compound & space group & functional & remark & result \\
\hline
Mo4GaC2As & P-6m2 & PET-OMAD-S (machine-learned potential) & - & elastic stiffness constant C44 102.0 GPa; ν_H 0.333; longitudinal wave speed c_L in a polycrystal 5.739 km s⁻¹; polycrystalline transverse sound velocity 2.870 km s⁻¹; θ_D^el 406.8 K \\
TaCu2 & #69 & PBEsol & doubtful: it relaxed to a cell whose proportions differ from the given one's by over 8% & formation energy from the elements 0.1 eV atom⁻¹ \\
CuGaAl2 & #63 & r²SCAN & - & V/N 16 Å³ per atom \\
half-Heusler HfIrSb & - & LAK & - & V/N 21 Å³ per atom \\